formula  case  method  remark  result
InAs (F-43m) with 6.25% of the As atoms replaced by Se (1.1×10²¹ cm⁻³)  periodically arranged neutral impurities, cell dimensions from r2SCAN+rVV10 for the undoped crystal, no spin-orbit interaction  TASK on r2SCAN geometries  not checked against measurements  number of free electrons per dopant 1
In-Ga-O in the amorphous phase (In:Ga at. ratio 1:5)  O atom (bonded to 3 Ga; 3.28 Å from the defect) at interstitial H (charge -1; as a hydroxyl; nearest metals Ga at 2.6 Å, Ga at 2.6 Å, Ga at 2.7 Å, Ga at 2.8 Å and Ga at 2.8 Å)  DFT-r2SCAN  not checked against measurements; a learned potential made the glass; metals trap two of the electrons, and in HSE06 such forms are almost never as stable as charge +1; includes a lasting rearrangement of the glass; without the cell's charged background, about 0.2 eV higher per unit of positive charge; with the core hole its sign may differ  initial-state O 1s binding-energy shift (relative to its element's mean in the defect-free film) -0.09 eV; initial-state O 1s binding-energy shift (relative to the same atom without the defect) 0.01 eV
a-SiO<sub>2</sub> with an OH site density of 4.1 sites/nm²  reaction O-H* + HfCl4 → O-HfCl3* + HCl at a full inhibitor layer of dichlorodimethylsilane (bound by SiMe2Cl2 + H* → SiC2H6Cl* + HCl; 2.8 per nm²), in-plane cell area 1.45 nm², pressure of the gas 10 Pa  transition-state theory on rev-vdW-DF2//r2SCAN+rVV10  not checked against measurements; one patch of a glass that a learned potential made; the slab has a lower form; with estimated vibrations  Arrhenius activation energy of the reaction from the adsorbed state (250 °C) 0.73 eV; log10 of the rate constant of the reaction from the adsorbed state in s⁻¹ (250 °C) 6.1; log10 of the reverse rate constant in s⁻¹ (250 °C) 10.0; Arrhenius activation energy of desorption of the gaseous product (250 °C) 0.31 eV; log10 of the rate constant of desorption of the gaseous product in s⁻¹ (250 °C) 12.6; log10 of the reaction probability per collision (250 °C) -7.9
low-density amorphous InGaZnO<sub>4</sub> (5.24 g/cm³) containing one interstitial O<sub>2</sub> molecule  at a void-edge site hosting molecular O<sub>2</sub> (S = 1) at q = 0, neither O coordinated to a metal  DD-PBE0  a learned potential made the glass; not checked against measurements, and a related check on crystals missed; one site in one model; includes a lasting rearrangement of the glass  effective correlation energy U -0.58 eV